Computed values

VTi3O6 [R3] | MACE-MPA-0 (machine-learned potential) | c44: 66.64 GPa | VRH Poisson's ratio: 0.373 | aggregate compressional wave velocity VP: 7.919 km/s | transverse acoustic velocity vT in polycrystalline form: 3.567 km/s | Debye temperature from elastic constants: 543.7 K
anti-Ruddlesden–Popper Ba4As2O [I4/mmm] | PET-OMat-S+D3(BJ) (machine-learned potential) | c44: 18.07 GPa